formula  symmetry  case  theory  remark  substitution energy E_sub [eV]
BaSc2Te4  Cmcm  point defect Cd_Sc, substitution level 1/8  HSE06  doubtful: it includes the strain energy of another functional's geometry  3.51